Simulation summary

| crystal | functional | remark | electron barrier from the first layer into the second [eV] |
|---|---|---|---|
| La0.5Bi0.5Ga0.5Y0.5O3/KTaO3 heterostructure, (001) orientation, at the in-plane lattice constant of KTaO3 | a dielectric-dependent hybrid + spin-orbit coupling | this method failed a lab check: barrier for electrons | -1.09 |